crystal  space group  theory  remark  result
W2FePt9  P4/mmm  HSE12  -  electronic density of states near the Fermi level (within about 0.4 eV) 0.449 states/eV per atom; degree of spin polarisation around EF -78.00 %; largest on-site spin moment 3.804 Bohr magnetons
Ti4TaAl5  P4/mmm  SCAN+rVV10  doubtful: it includes the strain energy of another functional's geometry  ΔHf -0.41 eV atom⁻¹